1. Pm-3m NiAl(110) on C2/c GdNbO4(010): r2SCAN+rVV10 with HSE06 band edges (remark: this method failed a lab check: a barrier's change between two metals on one substrate; 4f levels left out) barrier height Φ_Bn 0.561 eV, barrier height Φ_Bp 4.63 eV